Lu₅FeAg₄ in P4/mmm, no. 123 was studied in MACE-MPA-0 (machine-learned potential), where its lowest optical phonon at the zone centre (negative if imaginary) equals 30.21 cm⁻¹.